First-principles data

## Pd₂Ag₅(0 0 1) surface (C2/c, no. 15), 7.3 Å film
DFT (r2SCAN) results
mean distance to the nearest neighbour: 2.760 Å
distance between the film's outermost nuclei: 6.657 Å
shortest distance between two atoms: 2.727 Å

## C14 TaCo2 (P63/mmc), Zn substituting for Co (site 1 of 2), 1 in 24
DFT-PBEsol results
density of states within about 0.4 eV of the Fermi level: 1.373 states/eV per atom
spin polarisation near the Fermi level: -5.23 %
net spin moment of the cell: 4.556 μB
largest spin moment on one atom: 0.613 μB

## LiMgInO3 (Imm2)
DFT-PBEsol results
elastic Debye temperature: 603.6 K

## Cs₂ZnCl₂F₃ (Cmmm, no. 65)
DFT (r2SCAN) results
density: 4.183 g/cm³
mean distance to the nearest neighbour: 2.356 Å
lattice constant a: 7.814 Å
lattice constant b: 11.11 Å
lattice constant c: 4.198 Å
mean distance from F to its nearest neighbour: 1.966 Å

## PdAuAg₄(1 0 0) surface (C2/m, no. 12), 12.8 Å film
DFT (r2SCAN) results
mean distance to the nearest neighbour: 2.816 Å
distance between the film's outermost nuclei: 11.34 Å
shortest distance between two atoms: 2.795 Å

## Ag₈P (I4/mmm, no. 139)
DFT-PBEsol results
formation energy: 0.07 eV per atom

## KFeFCl₂ (P4/mmm, no. 123), oxygen on the fluorine site (OF), 1 in 6
DFT-PBEsol results
substitution energy: 0.71 eV

## CaAgTeCl (C2/m, no. 12)
rev-vdW-DF2 results
hole mass (harmonic mean over directions): 0.508 m_e

## VNb₄O₁₂ (P1, no. 1), titanium on the niobium site (Ti_{Nb}) (site 2 of 4), 1 in 8
DFT-PBEsol results
remark: doubtful
theoretical widest gap near the Fermi level: 1.863 eV

## Ca₄GeS₅(1 0 0) surface (I4, no. 79), 4.4 Å film
DFT-PBEsol results
electron affinity: 3.21 eV

## CoNi₂Cu₅ (Pm, no. 6)
hybrid DFT (HSE06) results
density of states within about 0.4 eV of the Fermi level: 0.260 states/eV per atom
spin polarisation near the Fermi level: -18.21 %
largest spin moment on one atom: 2.186 μB

## ordered Ge₀.₄Si₀.₆ (I4₁, no. 80), gallium on the silicon site (GaSi) (next to 1 Ge and 3 Si), 1 in 24
DFT-PBEsol results
theoretical widest gap near the Fermi level: 0.367 eV
theoretical gap between filled and empty levels: 0.000 eV